* AgAlGe2O6 [C2/c], interstitial O, in equilibrium with the phases into which the crystal would decompose: r²SCAN with HSE06 band edges (remark: further charges may be stable) defect formation energy ΔH_D,q (q = 0, E_F = E_V) 2.60 eV, defect formation energy ΔH_D,q (q = -1, E_F = E_V) 3.10 eV, defect formation energy ΔH_D,q (q = -2, E_F = E_V) 5.22 eV
* germanium disulphide [P42/nmc, no. 137], V_Ge defect, under the most favorable growth conditions for the defect: r²SCAN+rVV10 with HSE06 band edges defect formation energy ΔH_D,q (q = -4, E_F = E_V) 9.98 eV
* half-Heusler ScPtSb [F-43m], N on Sb's site, in the growth that favours it most: r²SCAN with HSE06 band edges (remark: further charges may be stable) defect formation energy ΔH_D,q (q = -1, E_F = E_V) 5.47 eV, defect formation energy ΔH_D,q (q = -2, E_F = E_V) 5.74 eV, defect formation energy ΔH_D,q (q = -3, E_F = E_V) 6.20 eV, defect formation energy ΔH_D,q (q = -4, E_F = E_V) 6.74 eV
* LaTa3O9 [C2/m], La vacancy, in the growth that favours it most: r²SCAN with HSE06 band edges defect formation energy ΔH_D,q (q = +1, E_F = E_V) 4.12 eV, defect formation energy ΔH_D,q (q = 0, E_F = E_V) 4.99 eV, defect formation energy ΔH_D,q (q = -2, E_F = E_V) 6.26 eV, defect formation energy ΔH_D,q (q = -3, E_F = E_V) 7.11 eV
* B1 baria, Li_i defect, under the most favorable growth conditions for the defect: r²SCAN with HSE06 band edges defect formation energy ΔH_D,q (q = +1, E_F = E_V) -1.65 eV, defect formation energy ΔH_D,q (q = 0, E_F = E_V) 1.67 eV
* HfS2 [Fd-3m], Nb on Hf's site, in the growth that favours it most: r²SCAN with HSE06 band edges defect formation energy ΔH_D,q (q = +1, E_F = E_V) -0.41 eV, defect formation energy ΔH_D,q (q = 0, E_F = E_V) 0.68 eV, defect formation energy ΔH_D,q (q = -1, E_F = E_V) 2.05 eV, defect formation energy ΔH_D,q (q = -2, E_F = E_V) 3.82 eV
* ZrMgN2 [R-3m, no. 166], Li_Mg defect, under the most favorable growth conditions for the defect: r²SCAN with HSE06 band edges defect formation energy ΔH_D,q (q = 0, E_F = E_V) 2.21 eV, defect formation energy ΔH_D,q (q = -1, E_F = E_V) 2.22 eV
* Ag5(PO4)Se [No. 129], Sm at the Ag position, Wyckoff position 2c at (0.25, 0.25, 0.03), growth conditions giving the defect its lowest formation energy: r²SCAN with HSE06 band edges (remark: further charges may be stable) defect formation energy ΔH_D,q (q = +2, E_F = E_V) 1.90 eV, defect formation energy ΔH_D,q (q = +1, E_F = E_V) 3.16 eV, defect formation energy ΔH_D,q (q = 0, E_F = E_V) 4.49 eV